Simulation summary

Compound	Symmetry	Case	Theory	Remark	Surface energy [J/m²]
TiTaO4	I-4m2	(101) surface	PBEsol	-	0.91
LiHf2N3	Immm	(103)-oriented surface	r2SCAN	-	1.39
Pd5Au2O8	C2/m	(023)-oriented surface	r2SCAN	-	1.14
SiPF7	P1	(010) surface	r2SCAN+rVV10	-	0.11
MgHf2N3	Immm	(150)-oriented surface	r2SCAN	-	1.86
Dy3NiAl3Ge2	P-62m	(10-10)-oriented surface, spin polarisation off	r2SCAN	-	1.19
lithium monoboride (LiB)	P63/mmc	(21-30)-oriented surface	r2SCAN	-	0.88
LaY3Rh3PtSbTe3	R3m	(11-20)-oriented surface	r2SCAN+rVV10	-	1.19
Ra2YBiO6	Fm-3m	(110) surface	r2SCAN	-	1.25
TlIn3P4	P-43m	(210)-oriented surface	r2SCAN+rVV10	-	0.90
MnGe3O8	Cmmm	(130)-oriented surface	r2SCAN	may be polar	1.40
In8SnO8	Fm-3m	(331)-oriented surface	r2SCAN	-	0.50
calcium orthostannate (Ca2SnO4)	Pbam	(011)-oriented surface	r2SCAN	-	1.38
D03 FeCo3	-	(100)-oriented surface	r2SCAN	-	2.68
Si3(BO3)4	I-43d	(211)-oriented surface	r2SCAN	may be polar	1.39
perovskite-type YRh3B	Pm-3m	(100) surface	r2SCAN+rVV10	-	2.50
Nb2Ni	I4/mcm	(111)-oriented surface, spin polarisation off	r2SCAN	-	2.59
MgPtO3	C2/m	(001)-oriented surface	r2SCAN	may be polar	1.70
Sr5As4	Cmce	(112) surface	r2SCAN+rVV10	-	0.83
Na2SnS3	C2/m	(11-1) surface	r2SCAN+rVV10	-	0.58
zinc silicate (Zn2SiO4)	R-3	(21-31)-oriented surface	PBEsol	-	0.96
RhInP	F-43m	(311)-oriented surface	r2SCAN	-	0.17
tin tungstate (SnWO4)	P213	(110)-oriented surface	r2SCAN	-	0.28
CaY4ReIr2AlH24	R3m	(10-17)-oriented surface	r2SCAN	may be polar	0.70